Simulation summary

r2SCAN with HSE06 band edges predicts that Ni on Zn's site in zinc-blende ZnS in F-43m (remark: this method missed its lab check on levels) has a ZPL (h⁺ capture at q = -1) of 2.27 eV, a Franck–Condon relaxation energy on hole trapping by the -1 charge state of 0.24 eV, a mean phonon energy of the q → q + 1 hole-capture transition with q = -1 of 27 meV, a Huang–Rhys factor S (lower bound, hole capture, q = -1) of 9.0, a classical barrier height E_b for nonradiative h⁺ capture at q = -1 of 4.34 eV and a luminescence band width at room temperature for capture of a hole by the defect with charge -1 of 0.27 eV.
r2SCAN with HSE06 band edges gives the cobalt interstitial in tetragonal germanium(IV) oxide (remark: a lower state may be missing; an unsure finite-size correction) a ZPL energy for electron capture by the +3 charge state of 2.03 eV, a Franck-Condon shift d_FC for capture of an electron by a center of charge +3 of 1.17 eV, a ⟨ħω⟩ (e⁻ capture, initial q = +3) of 72 meV, a Huang–Rhys factor (lower bound) for electron capture in the +3 charge state of 16.3, a classical energy barrier to non-radiative electron capture by the defect in charge state +3 of 0.16 eV and a full width at half maximum of the emission band at room temperature for electron capture at charge +3 of 0.73 eV.
HSE06 predicts that a substitutional bromine impurity at the antimony site in cubic gallium(III) antimonide (remark: an unsure finite-size correction) has a ZPL (h⁺ capture at q = +1) of 0.57 eV, a Franck–Condon relaxation energy on hole trapping by the +1 charge state of 0.15 eV, a mean phonon energy of the q → q + 1 hole-capture transition with q = +1 of 18 meV, a Huang–Rhys factor S (lower bound, hole capture, q = +1) of 8.5, a classical barrier height E_b for nonradiative h⁺ capture at q = +1 of 0.29 eV and a luminescence band maximum for radiative capture of a hole by the defect with charge +1 of 0.42 eV.
DD-RSH-CAM predicts that the molybdenum interstitial in Zn4SeS3 in P-43m (chemically ordered alloy) (remark: a lower state may be missing; this method missed its lab check on levels) has a ZPL (h⁺ capture at q = +1) of 2.10 eV, a Franck–Condon relaxation energy on hole trapping by the +1 charge state of 0.31 eV, a mean phonon energy of the q → q + 1 hole-capture transition with q = +1 of 29 meV, a Huang–Rhys factor S (lower bound, hole capture, q = +1) of 10.9, a classical barrier height E_b for nonradiative h⁺ capture at q = +1 of 2.55 eV and a luminescence band maximum for radiative capture of a hole by the defect with charge +1 of 1.78 eV.
DD-RSH-CAM predicts that a substitutional hafnium impurity at the aluminum site in InAlP2 in P-4m2 (remark: a lower state may be missing; this method missed its lab check on levels) has a ZPL (h⁺ capture at q = 0) of 1.80 eV, a Franck–Condon relaxation energy on hole trapping by the 0 charge state of 0.13 eV, a luminescence band maximum for radiative capture of a hole by the defect with charge 0 of 1.67 eV and a luminescence band width at room temperature for capture of a hole by the defect with charge 0 of 0.19 eV.
HSE06 gives a substitutional ruthenium impurity at the magnesium site in MgZnO2 in Pmc21 (chemically ordered alloy) a ZPL (h⁺ capture at q = 0) of 2.74 eV, a Franck–Condon relaxation energy on hole trapping by the 0 charge state of 0.96 eV, a mean phonon energy of the q → q + 1 hole-capture transition with q = 0 of 60 meV, a Huang–Rhys factor S (lower bound, hole capture, q = 0) of 16.1, a classical barrier height E_b for nonradiative h⁺ capture at q = 0 of 0.82 eV and a luminescence band maximum for radiative capture of a hole by the defect with charge 0 of 1.77 eV.
DD-RSH-CAM predicts that the nitrogen interstitial in rhombohedral perovskite lanthanum aluminium oxide (remark: a lower state may be missing; this method missed its lab check on levels) has a ZPL (h⁺ capture at q = -1) of 3.52 eV, a Franck–Condon relaxation energy on hole trapping by the -1 charge state of 1.36 eV, a mean phonon energy of the q → q + 1 hole-capture transition with q = -1 of 87 meV, a Huang–Rhys factor S (lower bound, hole capture, q = -1) of 15.7, a classical barrier height E_b for nonradiative h⁺ capture at q = -1 of 0.86 eV and a luminescence band maximum for radiative capture of a hole by the defect with charge -1 of 2.17 eV.
HSE06 gives the cobalt interstitial in Al7BN8 in Cm (chemically ordered alloy) (remark: a lower state may be missing; this method missed its lab check on levels) a ZPL (h⁺ capture at q = 0) of 2.68 eV, a Franck–Condon relaxation energy on hole trapping by the 0 charge state of 0.83 eV, a mean phonon energy of the q → q + 1 hole-capture transition with q = 0 of 100 meV, a Huang–Rhys factor S (lower bound, hole capture, q = 0) of 8.3, a classical barrier height E_b for nonradiative h⁺ capture at q = 0 of 1.03 eV and a luminescence band maximum for radiative capture of a hole by the defect with charge 0 of 1.85 eV.
r2SCAN with HSE06 band edges predicts that a substitutional arsenic impurity at the selenium site in MgZn7Se8 in F-43m (ordered-alloy host, Wyckoff position 16e, coordinated by 4 Zn atoms (mean bond length 2.47 Å)) (remark: this method missed its lab check on levels) has a ZPL energy for electron capture by the 0 charge state of 1.75 eV, a Franck-Condon shift d_FC for capture of an electron by a center of charge 0 of 0.24 eV, a ⟨ħω⟩ (e⁻ capture, initial q = 0) of 25 meV, a Huang–Rhys factor (lower bound) for electron capture in the 0 charge state of 9.7, a classical energy barrier to non-radiative electron capture by the defect in charge state 0 of 2.35 eV and a full width at half maximum of the emission band at room temperature for electron capture at charge 0 of 0.27 eV.
r2SCAN with HSE06 band edges predicts that a substitutional palladium impurity at the gallium site in luzonite Ga3AlAs4 (chemically ordered alloy) has a ZPL energy for electron capture by the 0 charge state of 0.98 eV.
HSE06 gives a substitutional vanadium impurity at the carbon site in silicon carbodiimide nitride in Aea2 (remark: this method missed its lab check on levels) a ZPL energy for electron capture by the +1 charge state of 3.58 eV, a Franck-Condon shift d_FC for capture of an electron by a center of charge +1 of 0.97 eV, a ⟨ħω⟩ (e⁻ capture, initial q = +1) of 108 meV, a classical energy barrier to non-radiative electron capture by the defect in charge state +1 of 1.75 eV, a PL peak position for radiative electron capture by the +1 charge state of 2.61 eV and a full width at half maximum of the emission band at room temperature for electron capture at charge +1 of 0.77 eV.
r2SCAN+rVV10 with HSE06 band edges gives a substitutional chromium impurity at the zinc site in MgZnSe2 in P-4m2 (chemically ordered alloy) (remark: this method missed its lab check on levels) a ZPL energy for electron capture by the +1 charge state of 1.86 eV, a Franck-Condon shift d_FC for capture of an electron by a center of charge +1 of 0.33 eV, a ⟨ħω⟩ (e⁻ capture, initial q = +1) of 31 meV, a Huang–Rhys factor (lower bound) for electron capture in the +1 charge state of 10.6, a classical energy barrier to non-radiative electron capture by the defect in charge state +1 of 1.80 eV and a full width at half maximum of the emission band at room temperature for electron capture at charge +1 of 0.32 eV.